Si(111)-Cl surface with 10.4 nm⁻² of additional adsorbed Cl on top of one Cl per top Si atom, 1.15 nm² slab cell | r2SCAN+rVV10 (remark: a rebuilt layer, which a real surface needn't reach) | number of broken back bonds per cell: 9